Na<sub>2</sub>ZnCl<sub>4</sub> [Cmmm] | DD-RSH-CAM | theoretical band gap 8.08 eV
wurtzite ZnS, uniaxially strained by -4.5% along [1-100], zero transverse strain | M05-2X | theoretical band gap 5.88 eV; vs observed: unstrained ZnS (2H, P63mc): band gap = 3.91 eV (2 K, gap at Gamma)
ζ′-Au<sub>5</sub>Sn, uniaxially strained by +1.5% along [0001], zero transverse strain | WC | theoretical band gap 0.00 eV; vs observed: unstrained Au5Sn (R32): band gap = 0 eV (a metal, no gap)
MgCdSnS<sub>3</sub> [Cm] | MN15 | theoretical band gap 2.83 eV
TiSnGe2Te2 [P4mm], +2.4% [001] uniaxial strain | HSE06 | theoretical band gap 0.00 eV
ZrNb<sub>4</sub> [C2/m], at the lattice parameters of TiNb<sub>4</sub> | r2SCAN+SOC | theoretical band gap 0.00 eV
PtCuS<sub>2</sub> [Pmna] | HSE06 | theoretical band gap 0.00 eV
In<sub>2</sub>GaAs<sub>3</sub> [Cmc2<sub>1</sub>] | HSE06 | theoretical band gap 0.60 eV
La<sub>2</sub>Zn<sub>2</sub>GeIn [Amm2] | HSE06 | theoretical band gap 0.00 eV
Cd<sub>2</sub>Zn<sub>4</sub>SeS<sub>5</sub> [P1] | r2SCAN | theoretical band gap 2.02 eV
ordered CuZn<sub>0.5</sub>Cd<sub>0.5</sub>VO<sub>4</sub> [C2/m] | PBEsol | theoretical band gap 1.20 eV
BiPO<sub>2</sub>F<sub>6</sub> [P-1], at the lattice parameters of SbPO<sub>2</sub>F<sub>6</sub> | rVV10 | theoretical band gap 1.99 eV
Cu3Au-type PtCu<sub>3</sub>, +2% axial strain in the [110] direction | HSE06 | theoretical band gap 0.00 eV; vs observed: unstrained PtCu3 (ordered L1_2, Pm-3m): band gap = 0 eV (metallic, no gap)
bcc K, (001)-plane biaxial strain: -1% | HISS | theoretical band gap 0.00 eV; vs observed: unstrained K (bcc, Im-3m): band gap = 0 eV (a metal, no gap)
ferroelectric LiNbO<sub>3</sub> [R3c], +3.6% shear, axes [0001] and [1-100] | HSE06 | theoretical band gap 4.98 eV; vs observed: unstrained LiNbO3 (R3c): band gap = 4.0 eV (approximate)
HfTa2N [P4/nmm] | optB88-vdW | theoretical band gap 0.00 eV
Li<sub>2</sub>HfBr<sub>2</sub>I<sub>4</sub> [C2/m] | HSE06 | theoretical band gap 3.22 eV
WNb2C3 [Amm2], on the lattice of WMo2C3 | HSE12s | theoretical band gap 0.00 eV
Ra<sub>4</sub>S<sub>3</sub>O [C2/m] | HISS | theoretical band gap 3.40 eV
Mg<sub>4</sub>PtCu [I422] | LDA | theoretical band gap 0.00 eV
ordered Cd<sub>0.6</sub>Hg<sub>0.4</sub>Se<sub>0.4</sub>Te<sub>0.6</sub> [R3m] | HLE16 | theoretical band gap 0.25 eV
anatase-type SnO<sub>2</sub> | LDA | theoretical band gap 1.67 eV; vs observed: SnO2 (phase not stated): band gap = 3.6 eV (bulk, approximate)
Pb<sub>2</sub>CdSnSe<sub>4</sub> [P2/m] | HSE06 | theoretical band gap 0.00 eV
ordered Na<sub>1.5</sub>Li<sub>0.5</sub>ZnGeSe<sub>4</sub> [P1] | HSE06 | theoretical band gap 2.70 eV
Zn2Al3 [R-3m] | HISS | theoretical band gap 0.00 eV
ordered PbS<sub>0.375</sub>Se<sub>0.125</sub>Te<sub>0.5</sub> [R-3m] | HSE06 | theoretical band gap 1.02 eV
B<sub>3</sub>N<sub>2</sub>As [R32], at the lattice parameters of B<sub>3</sub>N<sub>2</sub>P | SCAN0 | theoretical band gap 2.89 eV
Cu<sub>3</sub>InSb [P-6m2] | HSE06 | theoretical band gap 0.00 eV
TiAlTa<sub>2</sub>C<sub>4</sub> [P2/m] | HSE06 | theoretical band gap 0.00 eV
LiMg<sub>2</sub>AlSe<sub>4</sub> [I-4] | DD-RSH-CAM | theoretical band gap 4.41 eV
Ti<sub>2</sub>AlN MAX phase | optB88-vdW | theoretical band gap 0.00 eV; vs observed: band gap = 0 eV (MAX phase, a metal, no gap)
Cd<sub>6</sub>S<sub>3</sub>Se<sub>2</sub>Te [C2/m] | HSE06 | theoretical band gap 0.00 eV